Calculated properties

| crystal | symmetry | theory | distance to the next valence band [eV] |
|---|---|---|---|
| Al1 C1 O1 Sc1 | #166 | DFT-r2SCAN | 0.00 |
| LaCuSnS3 | Pnma | DFT-r2SCAN | 0.00 |
| ordered In<sub>0.875</sub>Al<sub>0.125</sub>Sb | #216 | r²SCAN+rVV10 | 0.00 |
| MgGe(SO4)3 | R3c | DFT-r2SCAN | 0.00 |
| C1 La2 N2 O2 | #164 | DFT-r2SCAN | 0.00 |
| GeS2 | Ibam | r²SCAN+rVV10 | 0.35 |
| Ag1 Bi1 S2 | #141 | DFT-r2SCAN | 0.00 |
| ordered Rb<sub>2</sub>Mg<sub>0.5</sub>Cd<sub>0.5</sub>Pb | #12 | DFT-r2SCAN | 0.26 |
| Na6AtBr5 | C2/m | r²SCAN+rVV10 | 0.01 |
| C<sub>4</sub>H<sub>7</sub>N<sub>3</sub>O | #14 | r²SCAN+rVV10 | 0.00 |
| Ag2 Al1 As1 Se4 | #82 | r²SCAN+rVV10 | 0.72 |
| Tl2SnIBrCl2 | I4mm | r²SCAN+rVV10 | 2.38 |
| B2 Ge2 O8 Sr1 | #62 | DFT-r2SCAN | 0.00 |
| C6H14Cl4N2Pd | P-1 | r²SCAN+rVV10 | 0.08 |
| Co1 Cr2 O8 Rb1 | #2 | r²SCAN+U | 0.13 |
| Ba1 N4 Sm1 Tc1 | #11 | DFT-r2SCAN | 0.23 |
| Ga2PoS4 | I4/m | DFT-r2SCAN | 0.95 |
| RbAg3TiSe4 | P-43m | r²SCAN+rVV10 | 0.00 |
| Sc2(TeO3)3 | Pnma | DFT-r2SCAN | 0.00 |
| Ag1 Co1 H6 Na2 | #164 | DFT-r2SCAN | 0.00 |
| K2 O8 S2 Zn1 | #14 | DFT-r2SCAN | 0.00 |
| C1 Cl1 Na3 O3 | #167 | DFT-r2SCAN | 0.06 |
| C20H14Br2O2 | P-1 | r²SCAN+rVV10 | 0.09 |
| P1 Pb1 Rb1 S4 | #19 | r²SCAN+rVV10 | 0.00 |